Calculated properties

formula & symmetry & method & result \\
\hline
Al$_4$ZnSr$_3$ & Pmmn & r²SCAN & nearest neighbours (Zn–Al) 2.62 Å; nearest neighbours (Sr–Zn) 3.09 Å \\
Au$_2$Ag$_{13}$ & P$\bar{1}$ & r²SCAN & nearest neighbours (Ag–Ag) 2.89 Å; nearest neighbours (Ag–Au) 2.89 Å \\
SnPbPoSe & R3m & r2SCAN+rVV10 & nearest neighbours (Pb–Se) 3.01 Å; nearest neighbours (Sn–Se) 3.11 Å; nearest neighbours (Sn–Po) 3.15 Å \\
C$_{14}$H$_{14}$Cl$_2$CoN$_4$ & P2$_1$ & r2SCAN+rVV10 & nearest neighbours (C–H) 1.08 Å; nearest neighbours (C–N) 1.34 Å; nearest neighbours (C–C) 1.38 Å; nearest neighbours (Co–N) 1.98 Å; nearest neighbours (Co–Cl) 2.23 Å \\
TbPm$_2$Tl$_3$Te$_6$ & C2/m & r2SCAN+rVV10 & nearest neighbours (Tb–Te) 3.10 Å; nearest neighbours (Pm–Te) 3.15 Å; nearest neighbours (Tl–Te) 3.42 Å \\
Pt$_3$TaY$_2$Si$_4$ & P$\bar{4}$m2 & r²SCAN & nearest neighbours (Pt–Si) 2.40 Å; nearest neighbours (Ta–Si) 2.56 Å; nearest neighbours (Y–Si) 3.16 Å \\
Y4AuTe3 & Cmmm & r2SCAN+rVV10 & nearest neighbours (Y–Au) 2.90 Å; nearest neighbours (Y–Te) 3.05 Å \\
PdNiBa$_2$ & R3m & r2SCAN+rVV10 & nearest neighbours (Ni–Pd) 2.52 Å; nearest neighbours (Ba–Ni) 3.25 Å; nearest neighbours (Ba–Pd) 3.25 Å \\